Calculated properties

formula; space group; case; theory; volume [Å³/atom]
Ga5AlAs6; R3; +3.6% biaxial strain in the (0001) plane; PET-MAD-S 1.6 (machine-learned potential); 24.2
hexagonal Rb2CdHfSe4; #187; -; PET-OMAD-S (machine-learned potential); 33.2
monoclinic PbBi; #12; under biaxial strain of -1.6% in the (001) plane; PBE; 35.1
Al12Sb3PAs8; Cm; +1% biaxial strain in the (001) plane; PET-OMAD-S (machine-learned potential); 24.4